First-principles data

reaction AlH(Cp)* → Al(Cp)* + H* on Al-terminated Al3Ta(110) by RPBE//rev-vdW-DF2 (remark: the saddle is mainly another motion than the bond's breaking; the top lies below the separated reactants or products) => activation barrier from the adsorbed reactant 0.34 eV
reaction Ru(tmm)(CO)* → Ru(tmm)* + CO* on Al-terminated RuAl(100), tmm: trimethylenemethane by r2SCAN+rVV10//rev-vdW-DF2 (remark: the same calculation in rev-vdW-DF2 missed its lab check) => activation barrier from the adsorbed reactant 1.55 eV
elementary step cyclo[C(CHCH<sub>3</sub>)CCHCHCH]* → cyclo[C(CHCH<sub>2</sub>)CCHCHCH]* + H* on the Ru(10-15) surface by rev-vdW-DF2 (remark: this method missed its lab check) => activation barrier from the adsorbed reactant 0.35 eV
CHCH(O)CHC* dissociation to CCHCH(C)O* + H* at the (111) surface of iridium by optB88-vdW//rev-vdW-DF2 (remark: the same calculation in rev-vdW-DF2 missed its lab check) => activation barrier from the adsorbed reactant 0.70 eV
the reaction CNH* → CN* + H* on Al/Rh-terminated RhAl(110) by RPBE//rev-vdW-DF2 => activation barrier from the adsorbed reactant 1.11 eV
reaction Si2* → 2 Si* on Si-terminated MnP-type RhSi(011) (axes b < a < c) by rev-vdW-DF2 (remark: this method missed its lab check) => activation barrier from the adsorbed reactant 0.09 eV
the reaction SiHCl* → SiCl* + H* on Co/Si-terminated CoSi(100) by RPBE//rev-vdW-DF2 => activation barrier from the adsorbed reactant 0.15 eV
the reaction Pt(MeCp)(CH3)3* → Pt(MeCp)(CH2)(CH3)2* + H* on Si-terminated PtSi(011) (axes b < a < c) by optB88-vdW//rev-vdW-DF2 (remark: the same calculation in rev-vdW-DF2 missed its lab check) => activation barrier from the adsorbed reactant 1.57 eV, energy of the transition state relative to the gas-phase reactant 0.45 eV